Compound	System	Method	Result
aqueous [Co(NH3)2(H2O)4]²⁺	octahedral, quartet	B3LYP-D4/C-PCM with no outer waters	O-H bond distance (most positive H) 0.971 Å; zero point energy EZP 456.5 kJ mol⁻¹; coordination number of the Co center 6
aqueous [Sn(C2O4)(H2O)2]	distorted seesaw, singlet, ligand bound by 2 carboxyl O; ligand, in any protonation state: oxalate	B3LYP-D4/C-PCM with no outer waters	O-H bond distance (most positive H) 0.972 Å; zero point energy EZP 191.6 kJ mol⁻¹; coordination number of the Sn center 4
[CdCl2(H2O)4](aq)	geometry: octahedral, multiplicity: 1	B3LYP-D4/C-PCM with no outer waters	O-H bond distance (most positive H) 0.971 Å; zero point energy EZP 251.7 kJ mol⁻¹; coordination number of the Cd center 6
[Ta(O2)2(OH)3]²⁻(aq)	distorted pentagonal bipyramidal, singlet, ligand bound by 4 O; ligand, in any protonation state: peroxide	B3LYP-D4/C-PCM with no outer waters	O-H bond distance (most positive H) 0.967 Å; zero point energy EZP 124.8 kJ mol⁻¹; coordination number of the Ta center 7
aqueous [Ga(H2PO4)(H2O)5]²⁺	octahedral, singlet, ligand bound by 1 phosphoryl O, protonated at phosphoryl O ×2; ligand, in any protonation state: phosphate	B3LYP-D4/C-PCM with no outer waters	O-H bond distance (most positive H) 0.974 Å; zero point energy EZP 433.7 kJ mol⁻¹; coordination number of the Ga center 6
[Au(NO3)(H2O)](aq)	linear, singlet, ligand bound by 1 O; ligand, in any protonation state: nitrate	B3LYP-D4/C-PCM with no outer waters	O-H bond distance (most positive H) 0.975 Å; zero point energy EZP 107.1 kJ mol⁻¹; coordination number of the Au center 2
aqueous [Cr(NH3)2(H2O)4]³⁺ ion	octahedral, spin multiplicity 4	B3LYP-D4/C-PCM with no outer waters	O-H bond distance (most positive H) 0.975 Å; zero point energy EZP 472.1 kJ mol⁻¹; coordination number of the Cr center 6
[Sc(HPO4)(H2O)5]+ in aqueous media	pentagonal bipyramidal, singlet, ligand bound by 2 phosphoryl O, protonated at phosphoryl O; ligand, in any protonation state: phosphate	B3LYP-D4/C-PCM with no outer waters	O-H bond distance (most positive H) 0.971 Å; zero point energy EZP 394.5 kJ mol⁻¹; coordination number of the Sc center 7
[Fe(S2O3)(H2O)5]+ in aqueous media	octahedral, sextet, ligand bound by 1 S; ligand, in any protonation state: thiosulfate	B3LYP-D4/C-PCM with no outer waters	O-H bond distance (most positive H) 0.973 Å; zero point energy EZP 368.5 kJ mol⁻¹; coordination number of the Fe center 6
aqueous [Fe(C3H4N2)2(H2O)4]³⁺ ion	octahedral, sextet, ligand bound by 2 ring N, protonated at ring N ×2; ligand, in any protonation state: imidazole	B3LYP-D4/C-PCM with no outer waters	O-H bond distance (most positive H) 0.973 Å; zero point energy EZP 645.8 kJ mol⁻¹; coordination number of the Fe center 6
[NbO(OH)2(H2O)3]+ in aqueous media	distorted octahedron, spin multiplicity 1	B3LYP-D4/C-PCM with no outer waters	O-H bond distance (most positive H) 0.972 Å; zero point energy EZP 267.8 kJ mol⁻¹; coordination number of the Nb center 6
aqueous [Al(C3H7NO2)(OH)(H2O)4]²⁺ ion	octahedral, singlet, ligand bound by 1 carboxyl O, protonated at amine N; ligand, in any protonation state: β-alaninate	B3LYP-D4/C-PCM with no outer waters	O-H bond distance (most positive H) 0.972 Å; zero point energy EZP 597.9 kJ mol⁻¹; coordination number of the Al center 6